First-principles data

r2SCAN meta-GGA run on ordered Hf0.5Zr0.5O2 [Pc], complex formed by a native O interstitial and interstitial H, polar orthorhombic phase, Hf and Zr in alternate (001) planes, charge -1, at a 3-fold site of O, C1 symmetry, atom: the defect's O, with 1 H, 1 Hf, 2 Zr and 4 O as neighbours (remark: further local modes may be missing) finished: Einstein wavenumber ν̃_E in the stiffest direction with the remaining atoms held fixed = 905 cm⁻¹, second-highest vibrational wavenumber from the single-atom partial Hessian (all other atoms frozen) = 560 cm⁻¹, Einstein wavenumber along the softest principal axis (all other atoms fixed) = 439 cm⁻¹
r2SCAN meta-GGA run on 4H-SiC [P63mc], interstitial N next to interstitial O, 4H polytype, charge -1, Cs symmetry, atom: the defect's N, with 1 C and 2 Si as neighbours finished: Einstein wavenumber ν̃_E in the stiffest direction with the remaining atoms held fixed = 1106 cm⁻¹, second-highest vibrational wavenumber from the single-atom partial Hessian (all other atoms frozen) = 825 cm⁻¹, Einstein wavenumber along the softest principal axis (all other atoms fixed) = 332 cm⁻¹
r2SCAN meta-GGA run on monoclinic HfO2 [P21/c], complex formed by Ca at the Hf position and C at the O position, charge -1, at a 3-fold site of O, C1 symmetry, atom: the defect's C, with 1 O and 2 Hf as neighbours finished: Einstein wavenumber ν̃_E in the stiffest direction with the remaining atoms held fixed = 804 cm⁻¹, second-highest vibrational wavenumber from the single-atom partial Hessian (all other atoms frozen) = 548 cm⁻¹, Einstein wavenumber along the softest principal axis (all other atoms fixed) = 378 cm⁻¹
r2SCAN meta-GGA run on α-quartz SiO2 [P3221], complex formed by a native O interstitial and a native O interstitial, charge +1, C1 but nearly C2 symmetry, atom: one of the defect's two O, with 1 O as neighbours finished: Einstein wavenumber ν̃_E in the stiffest direction with the remaining atoms held fixed = 1214 cm⁻¹, second-highest vibrational wavenumber from the single-atom partial Hessian (all other atoms frozen) = 407 cm⁻¹, Einstein wavenumber along the softest principal axis (all other atoms fixed) = 218 cm⁻¹
r2SCAN meta-GGA run on Si-I, complex formed by C on a lattice site and Au on a lattice site, charge 0, Cs but nearly C3v symmetry, atom: the defect's C, with 3 Si and 1 Au as neighbours finished: Einstein wavenumber ν̃_E in the stiffest direction with the remaining atoms held fixed = 603 cm⁻¹, second-highest vibrational wavenumber from the single-atom partial Hessian (all other atoms frozen) = 596 cm⁻¹, Einstein wavenumber along the softest principal axis (all other atoms fixed) = 481 cm⁻¹
r2SCAN meta-GGA run on alpha-Al2O3, complex formed by a native O interstitial and C at the Al position, charge +2, C1 symmetry, atom: the defect's O, with 1 O and 1 C as neighbours finished: Einstein wavenumber ν̃_E in the stiffest direction with the remaining atoms held fixed = 808 cm⁻¹, second-highest vibrational wavenumber from the single-atom partial Hessian (all other atoms frozen) = 700 cm⁻¹, Einstein wavenumber along the softest principal axis (all other atoms fixed) = 362 cm⁻¹
r2SCAN meta-GGA run on sinoite (Si2N2O), complex formed by an O-on-N antisite and C at the N position, charge +1, C1 symmetry, atom: the defect's O, with 3 Si as neighbours finished: Einstein wavenumber ν̃_E in the stiffest direction with the remaining atoms held fixed = 672 cm⁻¹, second-highest vibrational wavenumber from the single-atom partial Hessian (all other atoms frozen) = 613 cm⁻¹, Einstein wavenumber along the softest principal axis (all other atoms fixed) = 378 cm⁻¹
r2SCAN meta-GGA run on hexagonal GaN, complex formed by interstitial H and O at the N position, charge 0, Cs symmetry, atom: the defect's H, with 3 Ga as neighbours finished: Einstein wavenumber ν̃_E in the stiffest direction with the remaining atoms held fixed = 1785 cm⁻¹, second-highest vibrational wavenumber from the single-atom partial Hessian (all other atoms frozen) = 1261 cm⁻¹, Einstein wavenumber along the softest principal axis (all other atoms fixed) = 1091 cm⁻¹